PBE0-D3(BJ)//ωB97X-D3(BJ) gives the reactant complex of the gas-phase protolysis Rh(Me-amd)(CO)2 + HCl → RhCl(CO)2 + HMe-amd (singlet; HMe-amd: N,N'-dimethylacetamidine, Me-amd: N,N'-dimethylacetamidinate) (remark: not checked against measurements) a H_rel (298 K, separated reactants as zero) of -36.2 kJ mol⁻¹.